Calculated properties

compound, symmetry, case, method, remark, result
CuAlSi2O6, C2/c, "Hg substituting for Al, 1 in 4", AM05, "doubtful: the moment doesn't fit the electron count, so bands are partly filled on this k-mesh", cell spin magnetic moment 0.794 Bohr magnetons; largest on-site spin moment 0.314 Bohr magnetons
AsSbSe₃, "Pnma, orthorhombic", "point defect Si_Sb, 1 in 8", optB86b-vdW, -, cell spin magnetic moment 1 Bohr magnetons; largest on-site spin moment 0.171 Bohr magnetons
Mg4STe3, P3m1, "Bi substituting for Te (site 2 of 3), 1 in 12", GGA-PBE, "doubtful: the moment doesn't fit the electron count, so bands are partly filled on this k-mesh", cell spin magnetic moment 0.778 Bohr magnetons; largest on-site spin moment 0.191 Bohr magnetons
MnZn₅Se₆, "Pmm2, orthorhombic", "point defect P_Se (site 4 of 4), 1 in 12", optB88-vdW+U, -, cell spin magnetic moment 9 Bohr magnetons; largest on-site spin moment 4.386 Bohr magnetons
MoSeTe, "P-6m2, hexagonal", "point defect Se_Mo× (next to 6 Se), 24-atom cell", LDA, doubtful, cell spin magnetic moment 0.000 Bohr magnetons
Ca₄Te₃Se, "Pm-3m, cubic", "point defect v_Se×, 32-atom cell", GGA-PBEsol, "doubtful: the moment doesn't fit the electron count, so bands are partly filled on this k-mesh", cell spin magnetic moment 1.333 Bohr magnetons; largest on-site spin moment 0.024 Bohr magnetons
gallium(III) nitride, -, "point defect v_N×, 36-atom cell", GGA-PBEsol, doubtful, cell spin magnetic moment 0.411 Bohr magnetons; largest on-site spin moment 0.026 Bohr magnetons
Li₁₆Nb₂N₈O, "R-3, rhombohedral", "point defect v_N× (site 1 of 2), 27-atom cell", r²SCAN, -, cell spin magnetic moment 1 Bohr magnetons; largest on-site spin moment 0.329 Bohr magnetons
Ge₃Si₃N₈, "Pm, monoclinic", "point defect Ga_Ge (site 2 of 3), 1 in 6", r²SCAN, "doubtful: the moment doesn't fit the electron count, so bands are partly filled on this k-mesh", cell spin magnetic moment 0.751 Bohr magnetons; largest on-site spin moment 0.294 Bohr magnetons
GeSi₅N₈, "Pm, monoclinic", "point defect v_N× (site 6 of 8), 28-atom cell", GGA-PBEsol, doubtful, cell spin magnetic moment 0.413 Bohr magnetons; largest on-site spin moment 0.049 Bohr magnetons
zinc silicate, "I-42d, tetragonal", "point defect Sb_Zn, 1 in 8", r2SCAN+D3(BJ), -, cell spin magnetic moment 1 Bohr magnetons; largest on-site spin moment 0.279 Bohr magnetons
In₄Sb₃As, "P-43m, cubic", "point defect v_As×, 32-atom cell", GGA-PBEsol, doubtful, cell spin magnetic moment 0.000 Bohr magnetons; largest on-site spin moment 0.000 Bohr magnetons
zinc germanium nitride, "P3m1, trigonal", "point defect Fe_Ge, 1 in 9", r²SCAN, "doubtful: the moment doesn't fit the electron count, so bands are partly filled on this k-mesh", cell spin magnetic moment 4.256 Bohr magnetons; largest on-site spin moment 3.360 Bohr magnetons
Mn₂HfTiO₆, "R3, rhombohedral", "point defect Bi_Hf, 1 in 4", LDA, -, cell spin magnetic moment 1 Bohr magnetons; largest on-site spin moment 4.013 Bohr magnetons
IGZO, "R3m, rhombohedral", "point defect N_O (next to 3 In and 1 Zn), 1 in 16", PBE+D4, -, cell spin magnetic moment 1 Bohr magnetons; largest on-site spin moment 0.392 Bohr magnetons
zinc-blende aluminium phosphide, "F-43m, cubic", "point defect v_P×, 32-atom cell", LDA, "doubtful: the moment doesn't fit the electron count, so bands are partly filled on this k-mesh", cell spin magnetic moment 0.547 Bohr magnetons; largest on-site spin moment 0.025 Bohr magnetons